Simulation summary

r2SCAN+D3(BJ) run on CN2OSe2 (space group P212121) finished: volume = 18.2 Å³ per atom
GGA-PBEsol run on LaY2RhPd2In3 (space group Amm2) finished: volume = 21.7 Å³ per atom
PET-OMAD-S (machine-learned potential) run on V6RhGa (space group Pm-3), -0.75% biaxial strain in the (110) plane finished: volume = 13.0 Å³ per atom
GFN1-xTB (tight binding) run on In4Al3As4P3 (space group R3m), at 1.5 GPa finished: volume = 23.9 Å³ per atom
GGA-PBEsol run on BaMg2P2 (space group I4/mmm) finished: volume = 23.3 Å³ per atom
r²SCAN run on Ta3MoCo3Al (space group P-6m2) finished: volume = 14.6 Å³ per atom
GGA-PBEsol run on La2FeGe4 (space group Amm2) finished: volume = 21.2 Å³ per atom
MACE-MPA-0 (machine-learned potential) run on AuSbSe (space group C2/m), at 6 GPa finished: volume = 23.7 Å³ per atom
r²SCAN run on Ti3Pd5 (space group P4/mmm) finished: volume = 15.4 Å³ per atom
GGA-PBEsol run on Mo2InC (space group P63/mmc) finished: volume = 14.3 Å³ per atom
r²SCAN run on In3GaPAs3 (space group P3m1) finished: volume = 26.4 Å³ per atom
DFT-LDA run on Fe6InSb (space group P4/mmm) finished: volume = 12.6 Å³ per atom